Computed values

monoclinic Ni₂CuAl₄ (space group C2/m, no. 12); HSE06 hybrid DFT; DOS near EF (about ±0.2 eV) 0.252 states/eV per atom
trigonal Hf₃SnS₅Te₃ (space group P3m1, no. 156); PET-OMat-S (machine-learned potential) (remark: doubtful: it includes the strain energy of another functional's geometry); heat of formation -1.02 eV atom⁻¹
rhombohedral TlAgMnSnI₆ (space group R3, no. 146); r2SCAN meta-GGA; average volume per atom 38.1 Å³/atom
Sc2Te3 (space group Fddd); r2SCAN meta-GGA; calculated minimum direct energy gap 0.358 eV